r2SCAN+rVV10 gives InTl$_{3}$F$_{4}$ (space group I4mm, #107) a density of 8.389 g/cc, an average nearest-neighbor distance of 2.391 angstrom, a unit cell dimension a of 5.073 angstrom, a c-axis lattice parameter of 12.37 angstrom, an average distance d$_{avg}$ from Tl to the 5 nearest atoms of 2.643 angstrom and an average distance d$_{avg}$ from In to the 5 nearest atoms of 2.537 angstrom.